{"formula": "monoclinic Rb2O2H(OH)·H2O", "sg": "Pm", "xc": "DFT-HSE06", "computed bandgap energy [eV]": 4.80}
{"formula": "monoclinic CsNb2O5(OH)", "sg": "Cc", "xc": "DFT-HSE06", "computed bandgap energy [eV]": 4.76}
{"formula": "tetragonal LaYO2Te", "sg": "P4/nmm", "xc": "DFT-HSE06", "computed bandgap energy [eV]": 2.28}
{"formula": "tetragonal Rb2SeI2Br4", "sg": "I4/m", "xc": "DFT-HSE06", "computed bandgap energy [eV]": 1.88}
{"formula": "cubic KICl2", "sg": "Pa-3", "xc": "DD-RSH-CAM with spin-orbit coupling", "computed bandgap energy [eV]": 4.90}
{"formula": "cubic Nb3As2Se5", "sg": "Pm-3m", "xc": "DFT-r2SCAN", "computed bandgap energy [eV]": 0.55}
{"formula": "TlTiS2", "sg": "R-3m", "xc": "DFT-r2SCAN", "computed bandgap energy [eV]": 0.00}
{"formula": "BaNH", "sg": "I4mm", "xc": "DFT-HSE06", "computed bandgap energy [eV]": 2.69}